At the DFT (LDA) level, AgYPo2 (Fd-3m) shows a hole mass (harmonic mean over directions) of 0.308 m_e. At the DD-PBE0 level, tetragonal K2SrCdSb2 (P-4m2, No. 115) (fixed Rb2SrCdSb2 cell) shows a computed band gap of 1.1 eV. At the PET-OMAD-S (machine-learned potential) level, monoclinic Ag5Au2 (C2/m, No. 12) (-2% biaxial strain parallel to (100)) shows an energy relative to the unstrained cell of 6.872 meV/atom and a mean in-plane stress, positive in tension of -3.243 GPa. At the DFT-HSE06 level, cubic V2CrFe (Fm-3m, No. 225) shows a Poisson's ratio (Hill average) of 0.269, a longitudinal speed of sound in a polycrystal of 7.750 km/s, a transverse speed of sound in a polycrystal of 4.359 km/s and an elastic Debye temperature of 637.8 K. According to DFT-r2SCAN, orthorhombic Hf3CoO (Cmcm, No. 63) has a formation energy of -1.3 eV/atom. At the DFT-HSE06 level, orthorhombic Hf2ZrVN4 (Pmmm, No. 47) shows a bulk modulus of 262 GPa. According to evGW0@r2SCAN, trigonal SnZnSSe (P3m1, No. 156) (+3% (0001) biaxial strain, out-of-plane dimension fixed) has a computed smallest direct gap of 1.600 eV. According to PBEsol+DMFT, orthorhombic La4CoBi2 (Cmmm, No. 65) has a largest lasting moment of a d shell in the paramagnet of 0.047 μB, a largest instantaneous moment of a d shell of 1.388 μB and a mass enhancement of the quasiparticles of 1.034.